Calculated properties

YMg2Ag3 [P4/mmm, no. 123] by DFT-r2SCAN → partial DOS of Y 4d states at EF per eV and Y atom 0.93, partial DOS of Ag 4d states at EF per eV and Ag atom 0.040
SrRhCuZn [R3m, no. 160] by DFT-r2SCAN → partial DOS of Sr 4d states at EF per eV and Sr atom 0.33, partial DOS of Rh 4d states at EF per eV and Rh atom 0.49, partial DOS of Cu 3d states at EF per eV and Cu atom 0.073, partial DOS of Zn 3d states at EF per eV and Zn atom 0.013
LaPd2Ga [Pnma, no. 62] by DFT-r2SCAN → partial DOS of La 5d states at EF per eV and La atom 0.53, partial DOS of La 4f states at EF per eV and La atom 0.073, partial DOS of Pd 4d states at EF per eV and Pd atom 0.17, partial DOS of Ga 4s states at EF per eV and Ga atom 0.050, partial DOS of Ga 4p states at EF per eV and Ga atom 0.62
ErZnGa [P63/mmc, no. 194] by DFT-r2SCAN → partial DOS of Er 5d states at EF per eV and Er atom 0.78, partial DOS of Zn 3d states at EF per eV and Zn atom 0.017, partial DOS of Ga 4s states at EF per eV and Ga atom 0.007, partial DOS of Ga 4p states at EF per eV and Ga atom 0.23
V3Ru3Rh2 [Pmmm, no. 47] by DFT-r2SCAN → partial DOS of V 3d states at EF per eV and V atom 1.07, partial DOS of Ru 4d states at EF per eV and Ru atom 0.77, partial DOS of Rh 4d states at EF per eV and Rh atom 0.56
LaMgNiGe2 [P4/nmm, no. 129] by DFT-r2SCAN → partial DOS of La 5d states at EF per eV and La atom 0.34, partial DOS of La 4f states at EF per eV and La atom 0.067, partial DOS of Ni 3d states at EF per eV and Ni atom 0.56, partial DOS of Ge 4s states at EF per eV and Ge atom 0.035, partial DOS of Ge 4p states at EF per eV and Ge atom 0.27
Cu5SnGe [P4/mmm, no. 123] by DFT-r2SCAN → partial DOS of Cu 3d states at EF per eV and Cu atom 0.11, partial DOS of Sn 5s states at EF per eV and Sn atom 0.071, partial DOS of Sn 5p states at EF per eV and Sn atom 0.47, partial DOS of Ge 4s states at EF per eV and Ge atom 0.045, partial DOS of Ge 4p states at EF per eV and Ge atom 0.47
Ti4AlSb [C2/m, no. 12] by DFT-r2SCAN → partial DOS of Ti 3d states at EF per eV and Ti atom 0.86, partial DOS of Al 3p states at EF per eV and Al atom 0.22, partial DOS of Sb 5s states at EF per eV and Sb atom 0.021, partial DOS of Sb 5p states at EF per eV and Sb atom 0.077
LaRu2PdGa4 [R-3m, no. 166] by DFT-r2SCAN → partial DOS of La 5d states at EF per eV and La atom 0.75, partial DOS of La 4f states at EF per eV and La atom 0.11, partial DOS of Ru 4d states at EF per eV and Ru atom 0.92, partial DOS of Pd 4d states at EF per eV and Pd atom 0.20, partial DOS of Ga 4s states at EF per eV and Ga atom 0.027, partial DOS of Ga 4p states at EF per eV and Ga atom 0.27
ZrTi4Se8 [R-3m, no. 166] by DFT-r2SCAN → partial DOS of Zr 4d states at EF per eV and Zr atom 0.37, partial DOS of Ti 3d states at EF per eV and Ti atom 1.24, partial DOS of Se 4p states at EF per eV and Se atom 0.096
Ti3Fe3Ge2Si [P-62m, no. 189] by DFT-r2SCAN → partial DOS of Ti 3d states at EF per eV and Ti atom 0.70, partial DOS of Fe 3d states at EF per eV and Fe atom 0.56, partial DOS of Ge 4s states at EF per eV and Ge atom 0.006, partial DOS of Ge 4p states at EF per eV and Ge atom 0.12, partial DOS of Si 3p states at EF per eV and Si atom 0.17
Ti5S2 [C2/c] by DFT-r2SCAN → partial DOS of Ti 3d states at EF per eV and Ti atom 0.99, partial DOS of S 3p states at EF per eV and S atom 0.042